Q: What does r²SCAN give for AcGaNpO$_{6}$ in P312?
A: The N$_{v}$ at 300 K is 2.4e+21 cm⁻³, the separation of the two highest valence bands in the VBM spin channel is 0.58 eV and the energy separation between the spin-up and spin-down valence-band maxima is 0.47 eV.

Task: estimate the r2SCAN+U result for Sr4CrRuO8 in Cmmm.
Answer: N$_{v}$ at 300 K 2e+20 cm⁻³, separation of the two highest valence bands in the VBM spin channel 0.00 eV and energy separation between the spin-up and spin-down valence-band maxima 0.22 eV

Q: What does r²SCAN give for Ce$_{2}$O$_{2}$S in P$\bar{3}$m1?
A: The N$_{v}$ at 300 K is 1.4e+20 cm⁻³, the separation of the two highest valence bands in the VBM spin channel is 0.21 eV and the energy separation between the spin-up and spin-down valence-band maxima is 2.83 eV.

Q: What does r2SCAN+U give for B$_{2}$Ni$_{5}$O$_{10}$Zr in Pmc2$_{1}$?
A: The N$_{v}$ at 300 K is 3.2e+20 cm⁻³, the separation of the two highest valence bands in the VBM spin channel is 0.00 eV and the energy separation between the spin-up and spin-down valence-band maxima is 0.57 eV.

Q: What does r2SCAN+rVV10 give for CuC32N8Cl16 in C2/m?
A: The N$_{v}$ at 300 K is 1.7e+20 cm⁻³, the separation of the two highest valence bands in the VBM spin channel is 0.57 eV and the energy separation between the spin-up and spin-down valence-band maxima is 0.01 eV.

Q: What does r2SCAN+U+rVV10 give for Cl$_{6}$CoKMo in C2?
A: The N$_{v}$ at 300 K is 7.4e+19 cm⁻³, the separation of the two highest valence bands in the VBM spin channel is 0.08 eV and the energy separation between the spin-up and spin-down valence-band maxima is 0.63 eV.

Q: What does r2SCAN+rVV10 give for vacancy-ordered double perovskite Cl$_{6}$Cs$_{2}$Nb?
A: The N$_{v}$ at 300 K is 9.6e+20 cm⁻³, the separation of the two highest valence bands in the VBM spin channel is 2.44 eV and the energy separation between the spin-up and spin-down valence-band maxima is 2.49 eV.

Q: What does r2SCAN+rVV10 give for Br$_{2}$I$_{2}$U in C2/c?
A: The N$_{v}$ at 300 K is 3.9e+20 cm⁻³, the separation of the two highest valence bands in the VBM spin channel is 0.00 eV and the energy separation between the spin-up and spin-down valence-band maxima is 0.42 eV.

Q: What does r²SCAN give for Br$_{2}$F$_{4}$IrRb$_{2}$ in I4/mmm?
A: The N$_{v}$ at 300 K is 1.5e+20 cm⁻³, the separation of the two highest valence bands in the VBM spin channel is 0.00 eV and the energy separation between the spin-up and spin-down valence-band maxima is 0.20 eV.

Q: What does r²SCAN give for CoK$_{3}$O$_{8}$Tl$_{3}$ in R$\bar{3}$m?
A: The N$_{v}$ at 300 K is 1.1e+20 cm⁻³, the separation of the two highest valence bands in the VBM spin channel is 0.00 eV and the energy separation between the spin-up and spin-down valence-band maxima is 0.21 eV.

Task: estimate the r2SCAN+U+rVV10 result for BF$_{6}$InV in P1.
Answer: N$_{v}$ at 300 K 3.1e+21 cm⁻³, separation of the two highest valence bands in the VBM spin channel 0.17 eV and energy separation between the spin-up and spin-down valence-band maxima 1.23 eV

Task: estimate the r2SCAN+U result for CrCu$_{2}$InO$_{4}$ in P$\bar{3}$m1.
Answer: N$_{v}$ at 300 K 6.5e+20 cm⁻³, separation of the two highest valence bands in the VBM spin channel 0.00 eV and energy separation between the spin-up and spin-down valence-band maxima 0.08 eV